* TiPt2Cu (space group I4/mmm): DFT-PBEsol elastic constant C33 322.1 GPa, elastic constant C44 121.8 GPa, Poisson's ratio (Hill average) 0.312
* TiNbMo2Al12 (space group I4/mmm), neutral Mo-on-Al antisite (next to 8 Al, 2 Nb and 2 Ti), 32-atom cell: DFT-r2SCAN density of states within about 0.4 eV of the Fermi level 0.346 states/eV per atom
* Co2Ag2CuRu (space group C2/m): DFT-r2SCAN volume 14.0 Å³ per atom
* MgMoRh2 (space group P4/mmm), neutral Rh vacancy, 32-atom cell, from the pure elements: DFT-r2SCAN formation energy 2.53 eV
* Sr4CaZn (space group P4/mmm), (101) surface, 11.5 Å film: v2-sregTM density of states within about 0.2 eV of the Fermi level 1.431 states/eV per atom
* K2PdSe2 (space group Cmc21): r2SCAN+SOC formation energy -1.04 eV per atom
* Ga7P6As (space group R3m), neutral P-on-Ga antisite (PGa) (site 2 of 7), pure-element reservoirs, 42-atom supercell: DFT-HSE06 (remark: doubtful: it includes the strain energy of another functional's geometry) formation energy 3.38 eV
* VMo (space group Fd-3m), (1 1 1)-oriented surface, 10.5 Å thick film: DFT-PBEsol work function 3.88 eV